Formula, Space group, Case, Method, Remark, Result
CrMnRuSb, F-43m, "(110) surface, 8.6 Å film", GGA-PBEsol, doubtful, density of states within about 0.2 eV of the Fermi level 0.795 states/eV per atom; largest spin moment on one atom 3.343 μB
(100)-oriented Ag5AuZn6 surface, C2/m, 20.3 Å thick, SG4, -, density of states within about 0.2 eV of the Fermi level 0.291 states/eV per atom
IrRhZnAl, F-43m, -, optB88-vdW, -, density of states within about 0.2 eV of the Fermi level 0.270 states/eV per atom; mean Fermi velocity 8.596 10⁵ m/s; shear modulus (Hill average) 96.87 GPa; Young's modulus (Hill average) 250.1 GPa; elastic constant C11 309.8 GPa; elastic constant C12 143.7 GPa
Ti2MoCu, Fm-3m, "(110) surface, 8.7 Å film", rev-vdW-DF2, -, density of states within about 0.2 eV of the Fermi level 0.998 states/eV per atom
PtSi, -, "(100) film, film thickness ~8 Å", GGA-PBEsol, -, density of states within about 0.2 eV of the Fermi level 0.356 states/eV per atom
Ba2AuCu, Amm2, "(010) surface, 6.8 Å film", HSE, doubtful, density of states within about 0.2 eV of the Fermi level 0.699 states/eV per atom
(100)-oriented B2Ta2W surface, P4/mbm, 9.1 Å thick, r²SCAN+SOC, -, density of states within about 0.2 eV of the Fermi level 0.414 states/eV per atom
Ti5In4Al, P4/mmm, -, LDA, -, density of states within about 0.2 eV of the Fermi level 0.900 states/eV per atom
(101)-oriented Al5Pt4Rh surface, P4/m, 8.5 Å thick, r²SCAN, -, density of states within about 0.2 eV of the Fermi level 0.338 states/eV per atom
(001)-oriented Al12Ti surface, Im-3, 7.6 Å thick, HSE, -, density of states within about 0.2 eV of the Fermi level 0.247 states/eV per atom
(100)-oriented NPtV3 surface, C2/m, 8.8 Å thick, GGA-PBEsol, -, density of states within about 0.2 eV of the Fermi level 0.996 states/eV per atom
(101)-oriented Mg4SbSn surface, P4/mmm, 3.9 Å thick, r²SCAN, -, density of states within about 0.2 eV of the Fermi level 0.454 states/eV per atom
IrCoGe2, Fm-3m, "(110) surface, 6.3 Å film", GGA-PBEsol, -, density of states within about 0.2 eV of the Fermi level 0.690 states/eV per atom; spin polarisation near the Fermi level -9.28 %; largest spin moment on one atom 0.621 μB
Ge6InTe8, R-3, "sheet, number of layers: 1", rMS-RPBEl, -, density of states within about 0.2 eV of the Fermi level 0.786 states/eV per atom
(001)-oriented C3Mo2Ta2 surface, C2/m, 15.6 Å thick, GGA-PBEsol, -, density of states within about 0.2 eV of the Fermi level 0.430 states/eV per atom
(100)-oriented CuMoTi6 surface, I4/mmm, 8.6 Å thick, HSE, -, density of states within about 0.2 eV of the Fermi level 0.449 states/eV per atom